First-principles data

HfZrSi$_4$C$_6$ [Cm] by mBEEF → formation energy -0.19 eV/atom
Co$_5$Al$_4$Si [P4/mmm] by r2SCAN meta-GGA (remark: doubtful) → volume 11.1 Å³/atom